DFT results

When CsAg2F7 (space group C2/c) is calculated with r²SCAN, the energy to give off F2 is 1.45 eV per molecule and the mass that the first step gives off as F2 is 2.0 %.

We ran a search for the first decomposition (r2SCAN+rVV10), in part estimated by learned potentials on Rb2CrF6 (space group C2/m) and found that its energy to give off F2 is 4.38 eV per molecule and its mass that the first step gives off as F2 is 5.6 %.

When RbNaPbF6 (space group P312) is calculated with r²SCAN, the energy to give off F2 is 3.72 eV per molecule and the mass that the first step gives off as F2 is 4.4 %.

We ran r2SCAN+U on RbCoF4 (space group P4/mmm) (remark: the crystal is unstable) and found that its energy to give off F2 is 3.34 eV per molecule.

We ran r²SCAN on AgF3 (silver trifluoride) (space group P6122) and found that its energy to give off F2 is 1.06 eV per molecule and its mass that the first step gives off as F2 is 3.8 %.

We ran r2SCAN+rVV10 on PdSb2F12 (palladium(II) hexafluoroantimonate) (space group R-3) and found that its energy to give off F2 is 4.62 eV per molecule and its mass that the first step gives off as F2 is 13.1 %.

We ran r²SCAN on AgPbF6 (space group P-1) and found that its energy to give off F2 is 2.16 eV per molecule and its mass that the first step gives off as F2 is 4.4 %.